- TiSi (Pnma), randomly placed Ti vacancies, 6.2 per 100 lattice sites, or 12% of the Ti sites: LDA on PBEsol geometries density of states at the Fermi level 0.55 states/(eV atom)